Simulation summary

C2H4 adsorbed on the Al/Cu-terminated (101) surface of θ-CuAl2 | optB88-vdW//rev-vdW-DF2 (remark: the same calculation in rev-vdW-DF2 missed its lab check on binding energies) | ΔG_ads (harmonic approximation, 200 °C, 10 Pa): 0.63 eV | ΔG_ads (harmonic approximation, 300 °C, 10 Pa): 0.87 eV | ΔG_ads (harmonic approximation, 400 °C, 10 Pa): 1.12 eV